Calculated properties

At the transition-state theory on ωB97M-V//r²SCAN+rVV10 with a CCSD(T) cluster correction level, the reaction O-SiMe2(NMe2)* + N2O → O-SiMe(NMe2)(OMe)* + N2 (oxidant's insertion; following O-H* + SiMe2(NMe2)2 → O-SiMe2(NMe2)* + HNMe2; the grafted Si is bonded to one O of the surface) on low-cristobalite SiO2(101) with 4.9 single silanol groups per square nanometre (1.63 nm² supercell) (remark: not checked against measurements) shows a common logarithm of the rate constant in s⁻¹ for the adsorbed reactant to cross the barrier at 300 °C of -11.6 and a common logarithm of the rate constant in s⁻¹ for the adsorbed reactant to cross the barrier at 400 °C of -8.0.
According to transition-state theory on r²SCAN+rVV10, the reaction SiH2Cl2(g) → SiHCl2* + H* (dissociative adsorption) at the two atoms of the upper terrace's last dimer (bare Si and bare Si) on otherwise H-covered Si(001)-2×1 with rebonded SB steps (4.73 nm² cell) (remark: this method missed its lab check on barriers) has a common logarithm of the rate constant in s⁻¹ for the adsorbed reactant to cross the barrier at 800 °C of 10.5.
At the transition-state theory on r²SCAN+rVV10 level, the reaction H* + H* → H2(g) (recombinative desorption) at the two atoms of one dimer (Si-H and Si-H) on H-covered Ge(001)-2×1, with its top layer of Si (2.56 nm² supercell) (remark: this method missed its lab check on barriers) shows a log₁₀ of the first-order rate constant for barrier crossing at 300 °C, in s⁻¹ of -9.1, a log₁₀ of the first-order rate constant for barrier crossing at 400 °C, in s⁻¹ of -5.7 and a log₁₀ of the first-order rate constant for barrier crossing at 500 °C, in s⁻¹ of -3.2.